With r2SCAN+rVV10, we obtain for Au adatom on free-standing DV-graphene with 4 rim C atoms exchanged for O (at the saddle point for penetration through the sheet) (remark: the spin state depends on the k-mesh) a Hirshfeld moment of Au of 0.00 μB and a net spin moment of 0 μB.